DFT results

Compound, Space group, System, Functional, Remark, Result
manganese gallate, "C2/m, No. 12", "(110) surface plane, d_slab = 11.5 Å", PBEsol+DMFT, not the ground state, maximum dynamically screened moment of a d shell in the paramagnetic state 4.837 μB; maximum instantaneous local moment of a d shell 4.854 μB
V-Cu-Al compound VCuAl, "I4mm, No. 107", "neutral missing vanadium atom, supercell of 27 atoms", PBEsol+DMFT, -, maximum dynamically screened moment of a d shell in the paramagnetic state 0.360 μB; maximum instantaneous local moment of a d shell 1.972 μB
Rh-Co compound Rh3Co13, "P-6m2, No. 187", "substitutional manganese on the rhodium site (site 1 of 2), substitution level 1/9", PBEsol+DMFT, -, maximum dynamically screened moment of a d shell in the paramagnetic state 3.306 μB; maximum instantaneous local moment of a d shell 3.539 μB
manganese tin antimonide (Mn4SnSb3), "P-6m2, No. 187", -, PBEsol+DMFT, -, maximum dynamically screened moment of a d shell in the paramagnetic state 2.889 μB; maximum instantaneous local moment of a d shell 3.168 μB
Hf-Fe-Cu compound Hf2FeCu, "Fm-3m, No. 225", "neutral copper-on-hafnium antisite defect, supercell of 32 atoms", PBEsol+DMFT, -, maximum dynamically screened moment of a d shell in the paramagnetic state 0.416 μB; maximum instantaneous local moment of a d shell 1.777 μB
tetragonal BaNi2P4, -, -, PBEsol+DMFT, -, maximum dynamically screened moment of a d shell in the paramagnetic state 0.057 μB; maximum instantaneous local moment of a d shell 0.975 μB; effective mass enhancement 1.150
Pd-Ni-Cu compound PdNiCu, "I4mm, No. 107", "(110) surface plane, d_slab = 3.7 Å", PBEsol+DMFT, -, maximum dynamically screened moment of a d shell in the paramagnetic state 0.880 μB; maximum instantaneous local moment of a d shell 1.039 μB
rocksalt yttrium mononitride, -, "substitutional ruthenium on the yttrium site, x_Ru = 25%", PBEsol+DMFT, -, maximum dynamically screened moment of a d shell in the paramagnetic state 0.759 μB; maximum instantaneous local moment of a d shell 1.656 μB
SrIrNi, Imma, "Ag substituting for Ir, 1 in 12", PBEsol+DMFT, -, maximum dynamically screened moment of a d shell in the paramagnetic state 0.187 μB; maximum instantaneous local moment of a d shell 0.990 μB
iron thallium tin oxide (Fe2TlSnO6), "R3, No. 146", "substitutional silicon on the tin site, substitution level 1/4", PBEsol+DMFT, -, maximum dynamically screened moment of a d shell in the paramagnetic state 4.757 μB; maximum instantaneous local moment of a d shell 4.780 μB
manganese rhodium boride (Mn2Rh6B), "Fm-3m, No. 225", "neutral missing boron atom, supercell of 36 atoms", PBEsol+DMFT, -, maximum dynamically screened moment of a d shell in the paramagnetic state 3.907 μB; maximum instantaneous local moment of a d shell 4.027 μB
1T-NbS2, P-3m1, -, PBEsol+DMFT, -, maximum dynamically screened moment of a d shell in the paramagnetic state 0.163 μB; maximum instantaneous local moment of a d shell 1.674 μB; effective mass enhancement 1.121
gadolinium vanadate, "I4_1/amd, No. 141", "substitutional arsenic on the oxygen site, substitution level 1/24", PBEsol+DMFT, -, maximum dynamically screened moment of a d shell in the paramagnetic state 0.257 μB; maximum instantaneous local moment of a d shell 1.562 μB
manganese chromium aluminum selenide (Mn2Cr3AlSe8), "R-3m, No. 166", "substitutional iodine on the selenium site (next to 3 Cr and 1 Mn), substitution level 1/16", PBEsol+DMFT, -, maximum dynamically screened moment of a d shell in the paramagnetic state 4.794 μB; maximum instantaneous local moment of a d shell 4.817 μB
barium calcium copper oxide (BaCaCuO3), "C2/m, No. 12", -, PBEsol+DMFT, -, maximum dynamically screened moment of a d shell in the paramagnetic state 0.112 μB; maximum instantaneous local moment of a d shell 0.742 μB; effective mass enhancement 1.460
CoPdNi6, Cmmm, -, PBEsol+DMFT, -, maximum dynamically screened moment of a d shell in the paramagnetic state 1.498 μB; maximum instantaneous local moment of a d shell 1.839 μB